Compound; System; Theory; Remark; Fermi-contact hyperfine coupling a for silicon-29 [MHz]; ²⁹Si anisotropic hyperfine parameter b (with A∥ = a + 2b) [MHz]
Si-I; interstitial zirconium atom, charge +1, spin 3/2, about Td symmetry, nucleus: Si with 4 Si at 2.35 to 2.36 Å, 6.1 Å from the atom with the most spin, mean of 24 alike; PBEsol on HSE06 geometries; the isotropic part lacks core polarization; -2.21; -0.34